{"compound": "Fe4Sb3AsS4", "space_group": "P1", "method": "PET-OMat-S (machine-learned potential)", "shear modulus (Hill average) [GPa]": 86.77, "Young's modulus (Hill average) [GPa]": 217.2, "highest zone-centre vibration of the computed cell [cm⁻¹]": 431.1, "energy of mixing from FeSbS and FeAsS in the P21/c structure [meV/atom]": 15.31, "Poisson's ratio (Hill average)": 0.252, "longitudinal speed of sound in a polycrystal [km/s]": 6.202}
{"compound": "KO3Cl phase II", "system": "V_Cl[0], 45-atom supercell", "method": "r2SCAN", "mean outward shift of the defect site's first shell of neighbours [Å]": -0.447, "largest shift of a host atom [Å]": 1.244}
{"compound": "NaLi2TlTe3", "space_group": "P4/mmm", "method": "PBE", "computed band gap [eV]": 0.00}
{"compound": "fcc Ti", "system": "Ti_i[0], 27-atom supercell, referenced to the pure elements", "method": "PBEsol", "defect formation energy [eV]": 3.28}
{"compound": "NiCu(11-20)", "space_group": "P-6m2", "system": "d_slab = 6.2 Å", "method": "EAM (force field)", "surface energy [J/m²]": 2.76}
{"compound": "MoCoNi3Si7", "space_group": "R3m", "system": "Ge_Si (site 5 of 7), substituted fraction x = 1/21", "method": "r2SCAN", "density of states within about 0.4 eV of the Fermi level [states/eV per atom]": 0.406}
{"compound": "RuNiGe2", "space_group": "P2_1", "method": "PBEsol", "remark": "doubtful", "density of states within about 0.2 eV of the Fermi level [states/eV per atom]": 0.194}
{"compound": "VReB4", "space_group": "P-6m2", "method": "MACE-MPA-0 (machine-learned potential)", "shear modulus (Hill average) [GPa]": 159.7, "Young's modulus (Hill average) [GPa]": 395.5, "elastic constant C11 [GPa]": 432.3, "elastic constant C12 [GPa]": 166.1, "elastic constant C13 [GPa]": 108.5, "elastic constant C33 [GPa]": 653.5}
{"compound": "WN", "system": "(11-20)-oriented slab, film thickness ~7 Å", "method": "vdW-DF-cx", "work function [eV]": 4.36}
{"compound": "3R-InSe", "system": "two-dimensional crystal, 1-layer", "method": "LDA", "remark": "doubtful: it includes the strain energy of another functional's geometry", "energy of formation [eV per atom]": -0.43}
{"compound": "Pt", "space_group": "R-3m", "system": "(111) biaxial strain, ε_∥ = +2.4%", "method": "PBE", "density of states within about 0.4 eV of the Fermi level [states/eV per atom]": 1.480}
{"compound": "ZrSiO4", "space_group": "F-43m", "system": "(110) surface, 8.8 Å film", "method": "r2SCAN", "ionization potential [eV]": 6.05}
{"compound": "TiSSe", "space_group": "P3m1", "system": "two-dimensional crystal, number of layers: 2", "method": "r2SCAN+D3(BJ)", "computed band gap [eV]": 0.00}
{"compound": "NaAgSn", "space_group": "P6_3/mmc", "system": "Al_Sn, substituted fraction x = 1/12", "method": "PBE", "lattice constant a [Å]": 4.978, "lattice constant c [Å]": 6.364, "mean distance from the doped site to its 11 nearest neighbours [Å]": 3.086, "change in volume per atom [%]": -1.276}
{"compound": "cubic Mn2O3", "system": "Cu_i[0], 40-atom supercell", "method": "BLYP", "net spin moment of the cell [μB]": 64.99, "largest spin moment on one atom [μB]": 3.797}
{"compound": "SnSi2C3(100)", "space_group": "Imm2", "system": "d_slab = 8.1 Å", "method": "LDA", "ionization potential [eV]": 5.09}
{"compound": "GeO2", "space_group": "P6422", "method": "PBE", "remark": "doubtful: it includes the strain energy of another functional's geometry", "energy of formation [eV per atom]": -1.47, "observed": "GeO2 (quartz form, P3121): formation enthalpy = -540.1 kJ/mol (298 K)"}
{"compound": "MoRu(11-20)", "space_group": "P-6m2", "system": "d_slab = 8.2 Å", "method": "PBEsol", "work function [eV]": 4.25}
{"compound": "Sn3SeS5", "space_group": "R3", "method": "r2SCAN+D3(BJ)", "remark": "doubtful: it includes the strain energy of another functional's geometry", "energy of mixing from SnS2 and SnSe2 in the P-3m1 structure [meV/atom]": 3.320}
{"compound": "Ti2SiTe6", "space_group": "C2/m", "system": "(010) surface, 5.4 Å film", "method": "revPBE", "density of states within about 0.2 eV of the Fermi level [states/eV per atom]": 0.879}
{"compound": "GaS", "space_group": "P-6m2", "method": "GLLB-SC", "computed smallest direct gap [eV]": 2.969, "observed": "GaS (hexagonal, P63/mmc): smallest direct gap = 3.05 eV"}
{"compound": "Ga4N3P", "space_group": "P3m1", "system": "Sn substituting for P, 1 in 4", "method": "PBE", "lattice constant a [Å]": 3.341, "lattice constant c [Å]": 11.62, "mean distance from the doped site to its 4 nearest neighbours [Å]": 2.580, "change in volume per atom [%]": 1.809}
{"compound": "In4Al2PSb5", "space_group": "P3m1", "system": "Te_Sb (site 1 of 5), substituted fraction x = 1/15", "method": "PBEsol", "remark": "doubtful", "net spin moment of the cell [μB]": 0.483, "largest spin moment on one atom [μB]": 0.029}
{"compound": "TaMoTe4", "space_group": "P-6m2", "method": "WC", "remark": "doubtful: the average over energy may be far from the value at the Fermi level itself, and can even change the other way", "density of states within about 0.4 eV of the Fermi level [states/eV per atom]": 0.437}
{"compound": "AlIn2GaN4", "space_group": "P-42m", "method": "GFN1-xTB (tight binding)", "shear modulus (Hill average) [GPa]": 37.66, "Young's modulus (Hill average) [GPa]": 98.65, "energy of mixing from AlIn3N4 and AlGa3N4 in the P-43m structure [meV/atom]": -42.36, "Poisson's ratio (Hill average)": 0.310, "Vickers hardness (empirical estimate) [GPa]": 5.686, "longitudinal speed of sound in a polycrystal [km/s]": 5.027}
{"compound": "CoNiB2(100)", "space_group": "C2/m", "system": "d_slab = 7.2 Å", "method": "PW91", "remark": "doubtful: it includes the strain energy of another functional's geometry", "surface energy [J/m²]": 2.32}
{"compound": "TaNbN2", "space_group": "P-6m2", "method": "PET-OMAD-S (machine-learned potential)", "lowest optical phonon at the zone centre (negative if imaginary) [cm⁻¹]": 161.8}
{"compound": "InGa2PAs2", "space_group": "P3m1", "method": "PBEsol", "lattice constant a [Å]": 4.045, "lattice constant c [Å]": 9.976}
{"compound": "B20 NiSi", "space_group": "P213", "system": "(001) surface, 6.8 Å film", "method": "optB86b-vdW", "work function [eV]": 4.77, "observed": "NiSi (Pnma): work function = 4.84 eV"}
{"compound": "α-ZrSi(010)", "space_group": "Pnma", "system": "d_slab = 7.6 Å", "method": "PBEsol", "work function [eV]": 3.63}
{"compound": "Ti2Cd(110)", "space_group": "I4/mmm", "system": "d_slab = 8.1 Å", "method": "PET-OMat-S (machine-learned potential)", "surface energy [J/m²]": 1.52}
{"compound": "YRe2GeC", "space_group": "Cmcm", "method": "MACE-MPA-0 (machine-learned potential)", "energy of formation [eV per atom]": -0.34}